First-principles data

formula & system & functional & remark & result \\
\hline
near-interface N vacancy in SiO$_{2}$/GaN(1$\bar{1}$00) & at a depth of 0.6 Å in the GaN from interface 2, with 3 Ga + 1 Si as nearest neighbors & TASK & one site in one model; a metastable level in HSE06; the defect moves or rebonds away from this site; includes a wider rearrangement of the stack; not converged with the cell's size; the same calculation in HSE06 missed its lab check & thermodynamic charge transition level ε(+3/+2) referenced to the GaN valence band maximum 1.25 eV; thermodynamic charge transition level ε(+2/+1) referenced to the GaN valence band maximum 0.96 eV \\
an N dangling bond (backed by three Ga) near the interface of Si3N4 on the polar faces of GaN & 1.0 Å into the GaN from interface 2, the N face, (000-1), of GaN against Si3N4 & TASK & one site in one model; the same calculation in HSE06 failed its lab check on Si and SiC & thermodynamic charge transition level ε(0/-1) referenced to the GaN valence band maximum 0.91 eV \\
an O vacancy near the interface of Al2O3 on GaN(0001) & 1.7 Å into the amorphous Al2O3 from interface 2, the N face, (000-1), of GaN against Al2O3, at a site bonded to 3 Al & HISS & one site in one model; a metastable level in HSE06; a lower structure may be missing; the same calculation in HSE06 missed its lab check & thermodynamic charge transition level ε(+2/+1) referenced to the GaN valence band maximum 3.06 eV \\